Computed values

* Tl4Nb2S11 (P-1): r²SCAN+rVV10 bulk elastic modulus 23 GPa
* V₃GaAl (C2/m, No. 12): r2SCAN computed VBM–CBM gap 0.00 eV